With r²SCAN, we obtain for anatase HfO2(100) (6.0 Å slab) a surface energy of 1.3 J/m2.
With rigid-ion Morse (force field), we obtain for the (001) surface of SnGeO4 [P21/c] (10.2 Å film) a surface energy of 1.9 J/m2.
With PBEsol, we obtain for HfZr2CN2(10-10) [P-3m1] (5.6 Å slab) a surface energy of 3.0 J/m2.
Calculations on YGa2(11-20) [P6/mmm] (10.6 Å slab) with PBE yield a surface energy of 1.2 J/m2.
With PET-OMAD-S (machine-learned potential), we obtain for ordered HgSe0.4Te0.6(11-20) [R3m] (4.5 Å slab) a surface energy of 0.1 J/m2.
With PBEsol, we obtain for the (11-20) surface of WMoN2 [P3m1] (8.7 Å film) a surface energy of 1.5 J/m2.
Calculations on Y3Au2(100) [P4/mbm] (8.0 Å slab) with LDA (remark: doubtful: it includes the strain energy of another functional's geometry) yield a surface energy of 1.4 J/m2.
With PBEsol, we obtain for ZrTaC2(10-10) [R-3m] (3.7 Å slab) a surface energy of 3.1 J/m2.
Calculations on CrGeTe2(10-10) [P-3m1] (14.4 Å slab) with LDA (remark: doubtful: it includes the strain energy of another functional's geometry) yield a surface energy of 0.5 J/m2.
Calculations on Hf2N2O(101) [I4/mmm] (3.7 Å slab) with TPSS (remark: doubtful: it includes the strain energy of another functional's geometry) yield a surface energy of 1.0 J/m2.
Calculations on 6H-ZnS(10-10) (4.4 Å slab) with PET-OMat-S (machine-learned potential) yield a surface energy of 0.7 J/m2.
Calculations on the (100) surface of TiAu2 [I4/mmm] (6.8 Å film) with MACE-MPA-0 (machine-learned potential) yield a surface energy of 1.5 J/m2.
Calculations on Pb3Cd2Te5(100) [C2/m] (6.4 Å slab) with PBEsol yield a surface energy of 0.5 J/m2.
With PET-MAD-S 1.6 (machine-learned potential), we obtain for Ru(311) [Fm-3m] (4.6 Å slab) a surface energy of 3.0 J/m2.
With r²SCAN, we obtain for the (11-20) surface of Ga3P2As [P3m1] (5.8 Å film) (remark: doubtful: it includes the strain energy of another functional's geometry) a surface energy of 0.9 J/m2.
Calculations on ScCu3(100) [I4/mmm] (3.9 Å slab) with PET-OMat-S (machine-learned potential) yield a surface energy of 1.3 J/m2.
Calculations on the (110) surface of NbP [I41md] (8.2 Å film) with r²SCAN (remark: doubtful: it includes the strain energy of another functional's geometry) yield a surface energy of 2.3 J/m2.
With PET-OMAD-S (machine-learned potential), we obtain for LuOs2Si2(100) [I4/mmm] (4.1 Å slab) a surface energy of 2.3 J/m2.
Calculations on AgCu2Sn(100) [Pmn21] (4.4 Å slab) with PBE (remark: doubtful: it includes the strain energy of another functional's geometry) yield a surface energy of 0.8 J/m2.
With LDA, we obtain for the (100) surface of NiPdGe2 [Pmn21] (8.8 Å film) (remark: doubtful: it includes the strain energy of another functional's geometry) a surface energy of 1.6 J/m2.
With PBEsol, we obtain for ordered Cd0.75Zn0.25Se(11-20) [P3m1] (4.2 Å slab) a surface energy of 0.3 J/m2.
Calculations on La2YLuO6(11-20) [P3m1] (7.6 Å slab) with PBE yield a surface energy of 0.9 J/m2.
Calculations on ordered Zr0.25Ti0.75N(010) [C2/m] (6.1 Å slab) with PET-OMAD-S (machine-learned potential) yield a surface energy of 3.0 J/m2.
When Ti (phase not stated) is measured, the mean surface energy is 1.69 J/m² (at the melting point). With PBE, we obtain for Ti(110) [Fm-3m] (5.7 Å slab) (remark: doubtful: it includes the strain energy of another functional's geometry) a surface energy of 2.1 J/m2.
Calculations on the (110) surface of PtAl [P4/mmm] (18.1 Å film) with revPBE (remark: doubtful: it includes the strain energy of another functional's geometry) yield a surface energy of 0.6 J/m2.
With PBEsol, we obtain for HfSiC2(11-20) [R3m] (9.8 Å slab) a surface energy of 1.6 J/m2.
In experiments on Co (phase not stated), the mean surface energy is 2.282 J/m² (high temperature, printed temperature unit doubtful). Calculations on the (111) surface of Co [Fd-3m] (13.2 Å film) with r²SCAN+rVV10 (remark: doubtful: it includes the strain energy of another functional's geometry) yield a surface energy of 3.0 J/m2.
With PBEsol, we obtain for the (001) surface of alpha-MoSi2 [I4/mmm] (7.8 Å film) a surface energy of 2.6 J/m2.
Calculations on ZrPtSn(110) [F-43m] (11.3 Å slab) with SevenNet-l3i5+D3(BJ) (machine-learned potential) yield a surface energy of 1.7 J/m2.
Calculations on Si3C(100) [Pmn21] (10.0 Å slab) with PET-OMat-S (machine-learned potential) yield a surface energy of 1.2 J/m2.
Calculations on Ti2CN(10-10) [R-3m] (3.5 Å slab) with PBEsol yield a surface energy of 3.0 J/m2.
With PBE, we obtain for SnGeSiN4(010) [P21/m] (4.7 Å slab) a surface energy of 1.9 J/m2.